Simulation summary

## RuSi [Pm3̄m, no. 221], point defect Brᵢ, most favorable site, Br coordination: 2 Si + 4 Ru, host Si off-lattice
DFT (r2SCAN) results
nearest Br–Si separation: 2.20 Å
nearest Br–Ru separation: 2.45 Å
Br offset from the closest perfect-lattice Si position (a vacancy): 1.46 Å